Simulation summary

NbSi8Ti2V in C222 was studied in GGA-PBE (remark: doubtful: it includes the strain energy of another functional's geometry), where its energy of mixing from TiVSi4 and TiNbSi4 in the F222 structure equals 2.102 meV/atom.